Compound & Space group & Functional & Bulk modulus [GPa] \\
\hline
CaRhIn & Pnma & r²SCAN & 77 \\
Hf$_4$CoP & P4/mcc & r²SCAN & 145 \\
TaV2N2 & P63/mmc & r²SCAN & 226 \\
Sr$_2$ZnBi$_2$ & Pmmn & r²SCAN+rVV10 & 36 \\